DFT results

2H-molybdenum diselenide, Na dopant on a Mo site
functional: DD-RSH-CAM
remark: a further charge may be stable
most positive stable charge: 0.00 e